First-principles data

ZrV2N3 (space group P-3m1) was studied in GGA-PBEsol, where its density of states within about 0.2 eV of the Fermi energy equals 0.676 states/eV per atom. Within PBE0@PBE, Ge3N4 (space group I-43d) is found to have a calculated width of the largest electronic gap close to EF of 3.588 eV and a calculated HOMO-LUMO energy gap ΔEHL of 3.588 eV. The neutral point defect Sn_Si (site 3 of 4) in ordered Sn0.2Si0.8C (space group R3m) (30-atom cell) was studied in GGA-PBE, where its mean outward NN displacement Δr around the defect equals 0.209 angstrom and its largest host-atom relaxation distance equals 0.253 angstrom. A 2D form of Ge2BiSb3Te8 (space group Cm) (1 layer) was studied in optB88-vdW, where its calculated band gap Eg equals 0.44 eV.